DFT results

When Ti<sub>3</sub>As [I-4] is calculated with HSE06, the density of electronic states g(E) within roughly 0.4 eV on either side of the Fermi level is 0.477 states/eV per atom.
We ran HSE06 on the (100) surface of PtNiGa [C2/m] (12.0 Å film) and found that its density of electronic states g(E) within roughly 0.2 eV on either side of the Fermi level is 0.432 states/eV per atom.
When HfSn<sub>3</sub>S<sub>3</sub>Se<sub>5</sub> [P3m1] is calculated with HSE06+D3(BJ), the calculated largest energy gap near the Fermi level is 1.060 eV and the calculated HOMO-LUMO gap is 1.060 eV.
When Ti<sub>2</sub>GaN(10-10) [P6<sub>3</sub>/mmc] (5.2 Å film) is calculated with r2SCAN, the work function φ is 4.34 eV.